First-principles data

formula	symmetry	system	theory	remark	result
tetragonal moly disilicide	I4/mmm	Ti dissolved, chemical potentials bounded by the elemental phases or spontaneous vacancy formation, competing compounds not considered	r2SCAN	this method missed its lab check; may not be converged with the cell's size; this route is in doubt	equilibrium E$_a$ for Mo-vacancy-assisted diffusion from the ground-state site, Mo-rich 10.43 eV; equilibrium activation energy Q for diffusion via Mo vacancies in the Si-rich limit, measured from its lowest-energy site 8.73 eV
MoN	Pnma	dissolved Ti, rich limits set by the pure elements or spontaneous vacancies, ignoring other compounds	PBEsol on r2SCAN geometries	the same calculation in r2SCAN missed its lab check; the perfect host can distort, which makes this less sure; this route is in doubt	equilibrium E$_a$ for Mo-vacancy-assisted diffusion from the ground-state site, Mo-rich 4.09 eV; equilibrium activation energy Q for diffusion via Mo vacancies in the N-rich limit, measured from its lowest-energy site 3.02 eV
orthorhombic molybdenum hemicarbide	Pbcn	Ru dissolved, chemical potentials bounded by the elemental phases or spontaneous vacancy formation, competing compounds not considered	PBEsol on r2SCAN geometries	the same calculation in r2SCAN missed its lab check; this route is in doubt	equilibrium E$_a$ for Mo-vacancy-assisted diffusion from the ground-state site, Mo-rich 5.41 eV; equilibrium activation energy Q for diffusion via Mo vacancies in the C-rich limit, measured from its lowest-energy site 5.10 eV